Simulation summary

compound	symmetry	system	functional	remark	result
6-cation-layer unsupported (101) slab of anatase TiO2 (space group I41/amd)	-	2×1 cell, bare, 1 Al on Ti sites and 1 F on O sites per 39 Å² cell, dopants in the second cation layer	LDA on r²SCAN+rVV10 geometries	not checked against measurements	solution energy (taking up corundum and HF and giving off rutile TiO2 and H2O) -0.351 eV per Al; change in E_vac(dopant side) − E_vac(far side) due to doping 0.06 eV
O vacancy at the 180° domain wall on (010) in polar orthorhombic (Pca2₁) HfO2	-	with the tetragonal pattern kept and the polar layers in register, at +1% biaxial strain across the polar axis, charge +2, defect at (0.25, 0.75, 0.25) of the non-polar parent's cell, 3-fold O site, one defect per 53 Å² of wall	r²SCAN on r²SCAN+rVV10 geometries	not checked against measurements; the wall slides freely from some places; the wall is held partway through a step, so it depends on the defects' spacing; uncorrected for its images' field, which can attract the wall	defect–wall interaction energy, with attraction counted as positive 0.512 eV
alpha-quartz silicon dioxide	P3_221	S_O-H_i complex, total magnetic moment 1 μB for q = +2 and 0 μB for q = +1, metastable configuration at q = +1	DFT-r2SCAN	the same atoms are lower as another defect; the pair isn't bound at some charges; one charge would lose its carrier to a band; such energies were too low in their lab check	classical (Franck-Condon) emission energy for radiative electron capture at charge +2 6.03 eV; optical ionization energy (vertical) for hole detrapping from charge +2 0.57 eV
oxidation of the Si–Ge bond in the SiGe cluster model SiH(OH)2-GeH3 by H2SO5 in aqueous solution	-	3 extra explicit H2O, preassociated etchant at 1 mol/L, multistep oxidation	r²SCAN-D4/SMD//B3LYP-D4	this method missed its lab check; ωB97M-V's barriers for Ge and SiGe are far above those from measured etch rates	ΔG‡ at 25 °C (maximum rise in G from the reactants or any prior minimum) 47.8 kJ/mol; log10 of the Eyring rate constant per bond (s⁻¹) at 25 °C and 1 M preassociated etchant 4.4